1. HfSiO4 [I41/amd], vacancy of Hf next to a vacancy of O, charge -3, spin 1/2, about Cs symmetry, nucleus: O with 1 Si at 1.63 Å and 2 Hf at 2.19 to 2.28 Å, 1.63 Å from the atom with the most spin: HSE oxygen-17 hyperfine interaction tensor eigenvalue closest to zero -63.4 MHz, principal component of A(¹⁷O) with the second-largest magnitude -65.3 MHz, oxygen-17 hyperfine interaction tensor eigenvalue farthest from zero -109 MHz, A_iso^core(¹⁷O) 10.4 MHz
2. sinoite (disilicon dinitride oxide), oxygen-on-nitrogen antisite defect, charge 0, spin 1/2, about C1 symmetry, nucleus: O with 2 Si at 1.62 Å, 3.48 Å from the atom with the most spin: HSE (remark: this charge is never the stable one) oxygen-17 hyperfine interaction tensor eigenvalue closest to zero -5.78 MHz, principal component of A(¹⁷O) with the second-largest magnitude -5.82 MHz, oxygen-17 hyperfine interaction tensor eigenvalue farthest from zero -10.2 MHz, A_iso^core(¹⁷O) 0.84 MHz
3. α-alumina [R3̄c, no. 167], phosphorus substituting for aluminum, charge -1, spin 1/2, about C3 symmetry, nucleus: O with 4 Al at 1.87 to 1.98 Å, 2.9 Å from the atom with the most spin, mean of 3 alike: HSE oxygen-17 hyperfine interaction tensor eigenvalue closest to zero -11.4 MHz, principal component of A(¹⁷O) with the second-largest magnitude -11.4 MHz, oxygen-17 hyperfine interaction tensor eigenvalue farthest from zero -20.7 MHz, A_iso^core(¹⁷O) 2.07 MHz
4. monoclinic zirconia, iron substituting for zirconium, charge +2, spin 3, about C1 symmetry, nucleus: O with 3 Zr at 2.15 to 2.24 Å, 2.94 Å from the atom with the most spin: HSE oxygen-17 hyperfine interaction tensor eigenvalue closest to zero 11.9 MHz, principal component of A(¹⁷O) with the second-largest magnitude 12.2 MHz, oxygen-17 hyperfine interaction tensor eigenvalue farthest from zero -48.9 MHz, A_iso^core(¹⁷O) 17.2 MHz
5. monoclinic gallium oxide, oxygen interstitial, charge -1, spin 1/2, about Ci symmetry, nucleus: O with 2 Ga at 2.00 Å and 2 O at 2.13 Å, part of the defect and with the most spin: HSE (remark: this charge is never the stable one) oxygen-17 hyperfine interaction tensor eigenvalue closest to zero 71.8 MHz, principal component of A(¹⁷O) with the second-largest magnitude 72.8 MHz, oxygen-17 hyperfine interaction tensor eigenvalue farthest from zero -277 MHz, A_iso^core(¹⁷O) 102 MHz
6. monoclinic hafnium oxide, complex of an oxygen monovacancy and fluorine substituting for oxygen, charge -2, spin 1/2, on the O site with 4 Hf at a mean 2.20 Å and the O site with 3 Hf at a mean 2.08 Å, about C1 symmetry, nucleus: O with 4 Hf at 2.10 to 2.26 Å, 2.2 Å from the atom with the most spin: HSE oxygen-17 hyperfine interaction tensor eigenvalue closest to zero -0.20 MHz, principal component of A(¹⁷O) with the second-largest magnitude -1.02 MHz, oxygen-17 hyperfine interaction tensor eigenvalue farthest from zero -8.38 MHz, A_iso^core(¹⁷O) 1.72 MHz
7. anatase TiO2 [I41/amd], Cu on Ti's site, charge 0, spin 3/2, about C2v symmetry, nucleus: O with 2 Ti at 1.90 to 1.94 Å and 1 Cu at 1.99 Å, 1.99 Å from the atom with the most spin, mean of 2 alike: HSE (remark: a lower, rearranged state exists) oxygen-17 hyperfine interaction tensor eigenvalue closest to zero -14.3 MHz, principal component of A(¹⁷O) with the second-largest magnitude -15.5 MHz, oxygen-17 hyperfine interaction tensor eigenvalue farthest from zero -34.3 MHz, A_iso^core(¹⁷O) 5.74 MHz
8. ZnO (zinc oxide), selenium substituting for oxygen, charge +1, spin 1/2, about C1 symmetry, nucleus: O with 4 Zn at 1.95 to 1.99 Å, 3.29 Å from the atom with the most spin: HSE oxygen-17 hyperfine interaction tensor eigenvalue closest to zero -1.45 MHz, principal component of A(¹⁷O) with the second-largest magnitude -1.53 MHz, oxygen-17 hyperfine interaction tensor eigenvalue farthest from zero -23.5 MHz, A_iso^core(¹⁷O) 6.30 MHz
9. c-indium oxide, ruthenium substituting for indium, charge +2, spin 3/2, on the In site with 6 O at a mean 2.18 Å, about S6 symmetry, nucleus: O with 4 In at 2.11 to 2.25 Å, 4.01 Å from the atom with the most spin, mean of 6 alike: HSE oxygen-17 hyperfine interaction tensor eigenvalue closest to zero -0.19 MHz, principal component of A(¹⁷O) with the second-largest magnitude -0.30 MHz, oxygen-17 hyperfine interaction tensor eigenvalue farthest from zero -1.24 MHz, A_iso^core(¹⁷O) 0.18 MHz
10. InGaZnO₄ (IGZO) [P2/m, no. 10], cobalt substituting for gallium, Ga and Zn ordered in rows, charge 0, spin 2, about Cs symmetry, nucleus: O with 1 Co at 1.98 Å and 3 In at 2.20 to 2.22 Å, 1.98 Å from the atom with the most spin: HSE oxygen-17 hyperfine interaction tensor eigenvalue closest to zero -10.6 MHz, principal component of A(¹⁷O) with the second-largest magnitude -13.1 MHz, oxygen-17 hyperfine interaction tensor eigenvalue farthest from zero -23.0 MHz, A_iso^core(¹⁷O) 3.99 MHz
11. ordered Hf₀.₅Zr₀.₅O₂ [Pc, no. 7], aluminum substituting for zirconium, polar orthorhombic phase, Hf and Zr in alternate (001) planes, charge 0, spin 1/2, about C1 symmetry, nucleus: O with 2 Zr at 2.00 to 2.26 Å and 1 Hf at 2.13 Å, 2.68 Å from the atom with the most spin: HSE (remark: a lower, rearranged state exists) oxygen-17 hyperfine interaction tensor eigenvalue closest to zero -0.59 MHz, principal component of A(¹⁷O) with the second-largest magnitude -0.83 MHz, oxygen-17 hyperfine interaction tensor eigenvalue farthest from zero -27.7 MHz, A_iso^core(¹⁷O) 7.48 MHz
12. cubic Y2O3 [Ia-3], interstitial O, charge +1, spin 1/2, about C1 symmetry, nucleus: O with 4 Y at 2.22 to 2.33 Å, 2.94 Å from the atom with the most spin: HSE oxygen-17 hyperfine interaction tensor eigenvalue closest to zero -0.01 MHz, principal component of A(¹⁷O) with the second-largest magnitude -0.07 MHz, oxygen-17 hyperfine interaction tensor eigenvalue farthest from zero -10.4 MHz, A_iso^core(¹⁷O) 2.76 MHz
13. α-quartz silica, complex of an interstitial copper atom and nitrogen substituting for oxygen, charge -1, spin 1/2, about C1 symmetry, nucleus: O with 2 Si at 1.59 to 1.65 Å, 3.7 Å from the atom with the most spin: HSE (remark: this charge is never the stable one) oxygen-17 hyperfine interaction tensor eigenvalue closest to zero -8.10 MHz, principal component of A(¹⁷O) with the second-largest magnitude -8.22 MHz, oxygen-17 hyperfine interaction tensor eigenvalue farthest from zero -12.2 MHz, A_iso^core(¹⁷O) 0.65 MHz
14. tetragonal strontium titanate [I4/mcm, no. 140], aluminum substituting for titanium, charge 0, spin 1/2, about C1 symmetry, nucleus: O with 2 Ti at 1.91 to 2.04 Å and 2 Sr at 2.65 to 2.73 Å, 2.72 Å from the atom with the most spin: HSE (remark: this charge is never the stable one; some of the distortion may be the host's own) oxygen-17 hyperfine interaction tensor eigenvalue closest to zero 1.42 MHz, principal component of A(¹⁷O) with the second-largest magnitude 1.64 MHz, oxygen-17 hyperfine interaction tensor eigenvalue farthest from zero -27.3 MHz, A_iso^core(¹⁷O) 8.31 MHz
15. MgO [Fm-3m], vacancy of Mg next to a vacancy of Mg, charge -2, spin 1, about D2h symmetry, nucleus: O with 6 Mg at 2.09 to 2.16 Å, 2.68 Å from the atom with the most spin, mean of 2 alike: HSE oxygen-17 hyperfine interaction tensor eigenvalue closest to zero -0.50 MHz, principal component of A(¹⁷O) with the second-largest magnitude -0.51 MHz, oxygen-17 hyperfine interaction tensor eigenvalue farthest from zero -26.9 MHz, A_iso^core(¹⁷O) 7.35 MHz
16. hexagonal germanium dioxide, fluorine substituting for oxygen, charge 0, spin 1/2, about C1 symmetry, nucleus: O with 2 Ge at 1.73 to 1.74 Å, 4.14 Å from the atom with the most spin: HSE (remark: this charge is never the stable one) oxygen-17 hyperfine interaction tensor eigenvalue closest to zero -2.95 MHz, principal component of A(¹⁷O) with the second-largest magnitude -3.07 MHz, oxygen-17 hyperfine interaction tensor eigenvalue farthest from zero -6.41 MHz, A_iso^core(¹⁷O) 0.81 MHz